Calculated properties

Ti at the Σ11 (113)[1-10] symmetric tilt grain boundary in fcc Ir, substituting on the most compressed Ir site, one solute atom per 0.86 nm²
functional: r2SCAN
remark: this method missed its lab check
solute binding energy relative to a substitutional site in bulk Ir, negative if bound: 0.04 eV